DFT results

When MgP8N14 (Cmcm, No. 63) is calculated with r²SCAN, the average QTAIM atomic volume of Mg is 5.6 Å3, the average QTAIM atomic volume of P is 3.4 Å3 and the average QTAIM atomic volume of N is 15.2 Å3.

We ran r²SCAN on ScHfP2 (R-3m) and found that its theoretical Eg is 0.00 eV.

When Ba2Au4Zn3Ge (P-4m2) is calculated with r²SCAN, the E_f is -0.55 eV/atom.

We ran r2SCAN+rVV10 on Tl2ZnSnSe4 (I-42m, No. 121) and found that its ab-plane hole mass is 0.38 m0 and its hole eff. mass (c direction) is 3.0 m0.

When Hf2V3W (R-3m) is calculated with r²SCAN, the ε2 at 0.5 eV excluding the intraband (Drude) term is 88, the ε2 at 0.75 eV excluding the intraband (Drude) term is 54, the ε2 at 1 eV excluding the intraband (Drude) term is 40, the ε2 at 1.25 eV excluding the intraband (Drude) term is 31, the ε2 at 1.5 eV excluding the intraband (Drude) term is 29 and the ε2 at 2 eV excluding the intraband (Drude) term is 34.

We ran r²SCAN on Sc4Pd2Ga (R-3m, No. 166) and found that its DOS at the Fermi level is 0.86 per eV per atom.

When Ag3Ga3SiSe8 (P-4, No. 81) is calculated with HSE, the theoretical Eg is 2.10 eV.

When TlCdCl3 (Pnma) is calculated with r2SCAN + SOC, the valence-band spin splitting Δv is 0.00 meV, the k-linear spin-splitting coefficient of the valence band is 0.00 eV Å, the conduction-electron spin splitting is 0.00 meV and the spin-splitting coefficient αCB is 0.00 eV Å.